First-principles data

| compound | case | functional | remark | C projectile depth at deepest penetration (from the topmost host atom, positive downward) [angstrom] | minimum projectile–Hf separation during the impact [angstrom] | minimum projectile–O separation during the impact [angstrom] |
|---|---|---|---|---|---|---|
| bare monoclinic HfO2(-111) | one impact of a neutral 25 eV C atom, incident along the normal, on a line that passes 0.80 Å from O 1.2 Å below the top and 1.59 Å from Hf 1.2 Å below the top, slab at 0 K | r2SCAN molecular dynamics | one trajectory, not a mean | 3.22 | 1.63 | 0.99 |